{"formula": "CdZn2SSe2", "sg": "I-4m2", "case": "(100) surface, 6.0 Å thick", "xc": "HSE06", "calculated Eg (direct) [eV]": 2.563}